Simulation summary

1. (0001)-oriented Mg2PdAl surface (space group P63/mmc, hexagonal), 12.9 Å thin film: r2SCAN meta-GGA specific surface energy 0.84 J/m²
2. InGaS3 (space group Cmc21, orthorhombic): rev-vdW-DF2 hole conductivity effective mass (directional harmonic mean) 0.767 m_0
3. B5P2AsBiSb (space group P1, triclinic): DFT (PBEsol) static k value 12.3
4. CaLa2CSn (space group P2/m), Ga substituting for Sn, 1 in 6: r2SCAN meta-GGA electronic DOS in a window of about ±0.4 eV centered on the Fermi energy 0.441 states/eV per atom
5. MnFe4B2P (space group Fmmm, orthorhombic), Se-for-P substitution, 1-in-4 replacement: r2SCAN meta-GGA (remark: doubtful) substitution energy 2.10 eV
6. Ag3SbS2Se2 (space group C2, monoclinic), Te-for-S substitution, 1-in-8 replacement: DFT (PBEsol) substitution energy 0.36 eV
7. Ta2W2S7Te (space group P1), neutral S vacancy (site 6 of 7), 24-atom cell, from the pure elements: HSE06+D3(BJ) (remark: doubtful: it includes the strain energy of another functional's geometry) formation energy E_f 3.57 eV
8. (101)-oriented Sr2BiF2 surface (space group I4/mmm, tetragonal), 7.8 Å thin film: PET-MAD-S 1.6 (machine-learned potential) specific surface energy 0.70 J/m²
9. CuNiO2 (space group C2/m), (100) surface, 12.1 Å film: MACE-MPA-0 (machine-learned potential) specific surface energy 0.82 J/m²
10. Rh3NiZn4 (space group P4/mmm, tetragonal), Mn-for-Ni substitution, 1-in-4 replacement: r2SCAN+rVV10 electronic DOS in a window of about ±0.4 eV centered on the Fermi energy 0.511 states/eV per atom, spin polarisation near the Fermi level -6.86 %, total spin magnetic moment of the cell 4.358 μ_B, highest spin magnetic moment among all atomic sites 3.959 μ_B
11. IrRh3, (111) film, about 11 Å thick, with Pt for the outermost Ir: vdW-DF3-opt2 calculated band gap 0.00 eV
12. ZrS2I2, Te-for-S substitution (site 2 of 2) in a sheet, 1-in-12 replacement: PET-OMat-S (machine-learned potential) substitution energy 0.70 eV
13. (10-10)-oriented Zr2Ta3Ir surface (space group P63/mmc, hexagonal), 4.8 Å thin film: MACE-MPA-0 (machine-learned potential) specific surface energy 1.92 J/m²
14. Co3IrAl2Ga2 (space group Pmmm, orthorhombic): DFT (PBEsol) mixing energy relative to Co3IrAl4 and Co3IrGa4 in the Pmmm structure 1.592 meV per atom, Poisson's ratio from the Hill-averaged bulk and shear moduli 0.299, longitudinal wave speed c_L in a polycrystal 5.888 km/s, shear sound speed (polycrystalline) 3.153 km/s, Debye temperature from elastic constants 457.9 K
15. Mo3RuCo2Si3 (space group P3m1, trigonal): DFT-LDA electronic DOS in a window of about ±0.4 eV centered on the Fermi energy 0.591 states/eV per atom
16. Ti3GaO6 (space group R3, rhombohedral): MACE-MPA-0 (machine-learned potential) Voigt–Reuss–Hill shear modulus 62.44 GPa, isotropic Young's modulus in the Voigt–Reuss–Hill (VRH) scheme 169.7 GPa, largest normal-mode wavenumber at the simulation cell's Brillouin-zone center 460.3 cm-1, mixing energy relative to Ga2O3 and Ti2O3 in the R-3c structure 42.29 meV per atom, Poisson's ratio from the Hill-averaged bulk and shear moduli 0.359, longitudinal wave speed c_L in a polycrystal 7.643 km/s
17. (10-10)-oriented Mg6ZnIn2 surface (space group P-62m, hexagonal), 7.0 Å thin film: mBEEF E_vac − E_F 4.07 eV
18. Ba2YB2O6Cl (space group P21/m), neutral B vacancy (site 1 of 2), 48-atom cell: RS-DDH (remark: doubtful) calculated maximum bandgap in the neighbourhood of the Fermi energy 3.185 eV
19. CdSnPAs (space group P1, triclinic), Bi-for-P substitution, 1-in-10 replacement: DFT (PBEsol) substitution energy 0.69 eV
20. Sn4Ge4SeSTe6 (space group Pm, monoclinic): HSE06 hybrid DFT threshold energy for strong absorption (10 per micrometer) 0.801 eV, power reflection coefficient at 589 nm 74.89 %, refractive index n (λ = 589 nm) 4.569, optical extinction coefficient at a wavelength of 589 nm 6.463, refractive index n (λ = 193 nm) 1.090, optical extinction coefficient at a wavelength of 193 nm 2.091
21. PtAg3 (space group Pm-3m), Ni substituting for Pt, 1 in 8: DFT (PBEsol) electronic DOS in a window of about ±0.4 eV centered on the Fermi energy 0.465 states/eV per atom
22. TaMoSi (space group Ima2), (010) surface, 6.0 Å film: r2SCAN meta-GGA E_vac − E_F 3.99 eV
23. (100)-oriented La4Ag3Sn surface (space group I4/mmm, tetragonal), 10.8 Å thin film: r2SCAN meta-GGA electronic DOS in a window of about ±0.2 eV centered on the Fermi energy 1.016 states/eV per atom
24. Zr5In3, (110) surface slab, ~8 Å slab cut parallel to the {101} planes of the tetragonal parent structure: vdW-DF E_vac − E_F 3.76 eV